According to MACE-MPA-0+D3(BJ) (machine-learned potential), a two-dimensional (2D) nanosheet of monoclinic Hf₄S₇Se (Cm, #8) (1 layer) has a formation energy of -1.6 eV/atom.
According to PBEsol, monoclinic Zr₂Te (C2/m, #12) has a DOS within ~0.4 eV of EF of 0.865 states/eV per atom.
According to PBEsol, monoclinic AlCsTe₂ (C2/c, #15) has a conduction-band effective mass of 0.76 mₑ.
According to rVV10, 1T-TaS₂ (P3̄m1, #164) has a DOS within ~0.4 eV of EF of 0.477 states/eV per atom.
At the vdW-DF-cx level, the neutral point defect Pt_Cu (site 1 of 6) in monoclinic Cu₃Pt₂ (Pm, #6) (30-atom cell, Cu-rich) (remark: doubtful: it includes the strain energy of another functional's geometry) shows a formation energy E_f of 0.2 eV.
At the HSE06 level, monoclinic Si₁₀C₉Br (Cm, #8) (close pair) (remark: doubtful: the cells may differ in a second way, such as a distortion that only some of them made, so their differences needn't come from the stated change) shows a theoretical energy gap between occupied and unoccupied states of 0.000 eV.
According to LDA, the neutral point defect Cuᵢ in trigonal Zn₂HgSeTe₂ (P3m1, #156) (36-atom cell, from the pure elements) (remark: doubtful: it includes the strain energy of another functional's geometry) has a formation energy E_f of 1.3 eV.
According to HSE06, tetragonal BiIn(101) (P4/nmm, #129) (13.8 Å film) (remark: doubtful: it includes the strain energy of another functional's geometry) has a surface energy γ of 0.3 J/m^2.
At the r²SCAN level, hexagonal Bi₂ZnSc₆(101̄0) (P6̄2m, #189) (6.7 Å film) shows a surface energy γ of 1.0 J/m^2.
According to LDA, orthorhombic Ge₅Si₃C₂(100) (Imm2, #44) (5.4 Å film) (remark: doubtful: the cells may differ in a second way, such as a distortion that only some of them made, so their differences needn't come from the stated change) has a work function Φ of 4.8 eV.
At the LDA level, tetragonal Ni₂PdCoFe₄(100) (I4mm, #107) (9.0 Å film) (remark: doubtful: it includes the strain energy of another functional's geometry) shows a surface energy γ of 3.1 J/m^2.
At the mBEEF level, orthorhombic ZnLa₂Ca(010) (Immm, #71) (10.8 Å film) shows a DOS within ~0.2 eV of EF of 1.139 states/eV per atom.
According to r²SCAN, the point defect Se_O in 2H-AlCuO₂ (P6₃/mmc, #194) (1 in 16) has an a-axis lattice constant of 2.885 Å, a c-axis length of 11.48 Å, a ⟨d⟩ from the doped site to its 4 NNs of 2.404 Å and a relative change in mean atomic volume of 4.446 %.
According to PBEsol, the neutral point defect S_Hg (next to 4 S) in orthorhombic Hg₂Cd₅S₆Se (Imm2, #44) (28-atom cell, from the pure elements) (remark: doubtful: the cell, or its vacuum, may be too small for this result) has a formation energy E_f of 1.8 eV.
At the LDA level, a thin (0001)-oriented layer of InZr₃ (about 10 Å thick, with Al for the outermost In) shows a work function Φ of 4.2 eV.
At the PBEsol+DMFT level, CaCo4P2 (P42/mnm) shows a maximum PM-phase persistent d-shell moment of 0.223 Bohr magnetons and a largest instantaneous d-shell magnetic moment of 1.422 Bohr magnetons.